Calculated properties

LDA gives Ca$_{2}$N$_{2}$H in C2/c, no. 15 an average DOS within approximately ±0.2 eV of the Fermi level of 0.336 states/eV per atom.
r²SCAN predicts that δ-WC (+2.4% uniaxial deformation along [0001], cell otherwise fixed) (remark: without LO-TO splitting) has a highest-frequency Γ mode without LO–TO splitting of 590 1/cm.